[PBEsol ΔSCF on r²SCAN geometries] baddeleyite (zirconium oxide), titanium–hafnium defect pair (Ti_Zr–Hf_Zr), charge 0, atom: Ti with 7 O at 1.88 to 2.34 Å, part of the defect (remark: such values missed their lab check, which had only other elements): Ti 2p core-level shift with respect to Ti_Zr in the 0 charge state = 0.00 eV
[r²SCAN ΔSCF] TiN(111)/o-Hf0.5Zr0.5O2/TiN(111) capacitor with 5.6 excess O atoms/nm², Ti atom (bonded to 3 O at 2.04 to 2.20 Å and 3 N at 2.07 to 2.14 Å; bonded to the added O; in the electrode's outer plane that the polarization points away from) at interstitial O (1.5 Å into the orthorhombic Hf0.5Zr0.5O2 from the electrode's outer plane that the polarization points away from) in a stack (remark: atoms' shifts narrowly missed their lab check; one small model of the interface; the oxide has a head-to-head domain wall; includes a wider rearrangement of the stack; atoms move off their sites): defect-induced shift in the Ti 2p binding energy of the same atom = 0.08 eV
[r²SCAN ΔSCF] MgO (magnesia), titanium–lithium defect pair (Ti_Mg–Li_Mg), charge +1, atom: Ti with 6 O at 1.93 to 2.06 Å, part of the defect (remark: such values missed their lab check, which had only other elements): Ti 2p core-level shift with respect to Ti_Mg in the +2 charge state = -0.48 eV, initial-state Ti 2p binding-energy shift with respect to the Ti_Mg defect with charge +2 = -0.52 eV, core-hole screening contribution to the Ti 2p binding-energy shift with respect to substitutional Ti_Mg with charge +2 = 0.04 eV
[PBEsol ΔSCF on r²SCAN geometries] monoclinic HfO2(001) between TiN(111) electrodes, Ti atom (bonded to 1 H at 1.95 Å, 3 N at 2.03 to 2.10 Å and 1 O at 2.21 Å; bonded to the added H; in the electrode's outer plane) at interstitial H (0.9 Å outside the electrode's outer plane) in a stack (remark: atoms' shifts narrowly missed their lab check; one small model of the interface): defect-induced shift in the Ti 2p binding energy of the same atom = 0.05 eV, initial-state Ti 2p binding energy shift relative to the same atom in the defect-free structure = 0.05 eV, final-state (screening) contribution to the Ti 2p binding energy shift relative to the same atom in the defect-free structure = 0.00 eV